Formula & Symmetry & Method & Bulk modulus [GPa] \\
\hline
Sr5CaMg4 & P4/mmm & DFT-r2SCAN & 19 \\